DFT results

SnSi2P3 (P1) / DFT (LDA) (remark: doubtful: it includes the strain energy of another functional's geometry) / E_mix (ref. SiP and SnP, both R3m) 21.18 meV atom⁻¹
SnSiP2 (Cm) / HSE06+D3(BJ) (remark: doubtful: it includes the strain energy of another functional's geometry) / E_mix (ref. SiP and SnP, both R3m) 31.22 meV atom⁻¹